Simulation summary

1. WS2, sheet, -0.5% biaxial strain in its plane: hybrid DFT (HSE06) VBM depth below vacuum 6.2 eV
2. AgF, two-dimensional structure, -2% biaxial strain in its plane: LAK VBM depth below vacuum 5.2 eV